r²SCAN gives SrGaZr2N4 (Cmcm) a spectral reflectance R(λ) at 450 nm of 23 %, a spectral reflectance R(λ) at 550 nm of 26 %, a spectral reflectance R(λ) at 633 nm of 21 % and a spectral reflectance R(λ) at 650 nm of 21 %.
r²SCAN predicts that TiCoRhSi (F-43m) has a spectral reflectance R(λ) at 450 nm of 51 %, a spectral reflectance R(λ) at 550 nm of 48 %, a spectral reflectance R(λ) at 633 nm of 47 % and a spectral reflectance R(λ) at 650 nm of 47 %.
r²SCAN gives MnFe$_{2}$Rh (I$\bar{4}$m2) a spectral reflectance R(λ) at 450 nm of 60 %, a spectral reflectance R(λ) at 550 nm of 57 %, a spectral reflectance R(λ) at 633 nm of 60 % and a spectral reflectance R(λ) at 650 nm of 61 %.
r²SCAN gives La$_{2}$Cu$_{3}$ZnGe$_{4}$ (P$\bar{4}$m2) a spectral reflectance R(λ) at 450 nm of 52 %, a spectral reflectance R(λ) at 550 nm of 52 %, a spectral reflectance R(λ) at 633 nm of 52 % and a spectral reflectance R(λ) at 650 nm of 51 %.
r²SCAN predicts that Ru5PtAl6 (Immm) has a spectral reflectance R(λ) at 450 nm of 39 %, a spectral reflectance R(λ) at 550 nm of 33 %, a spectral reflectance R(λ) at 633 nm of 31 % and a spectral reflectance R(λ) at 650 nm of 33 %.
r²SCAN predicts that Au$_{2}$CuGe (P4/mmm) has a spectral reflectance R(λ) at 450 nm of 58 %, a spectral reflectance R(λ) at 550 nm of 64 %, a spectral reflectance R(λ) at 633 nm of 66 % and a spectral reflectance R(λ) at 650 nm of 67 %.
r²SCAN predicts that Mg$_{3}$TiIr$_{2}$ (Fd$\bar{3}$m) has a spectral reflectance R(λ) at 450 nm of 62 %, a spectral reflectance R(λ) at 550 nm of 55 %, a spectral reflectance R(λ) at 633 nm of 49 % and a spectral reflectance R(λ) at 650 nm of 48 %.
r²SCAN predicts that SrYNi2As2 (P-3m1) has a spectral reflectance R(λ) at 450 nm of 28 %, a spectral reflectance R(λ) at 550 nm of 46 %, a spectral reflectance R(λ) at 633 nm of 42 % and a spectral reflectance R(λ) at 650 nm of 40 %.